{"compound": "hydroxylated monoclinic HfO2 (-111) facet with 2.3 terminal OH and 2.3 μ-OH groups per nm²", "system": "C atom (bonded to 2 H, N and C; one of 2 alike) of intact adsorbed SiH3(NEt2), coverage 0.76 per nm²", "method": "PBEsol ΔSCF on r2SCAN+rVV10 geometries", "remark": "its lab check passed, but had no case like this", "C 1s binding energy (referenced to the vacuum level of the adsorbate-free surface, calibrated to one measured line) [eV]": 289.81}